DFT results

niobium tungsten sulfide (NbWS₄) in Pmmn, 2D sheet, 2 layers by PBE+D3(BJ) => mean distance to the nearest neighbour 2.419 Å, height between the outermost atoms 9.143 Å, mean spacing of the layers 5.987 Å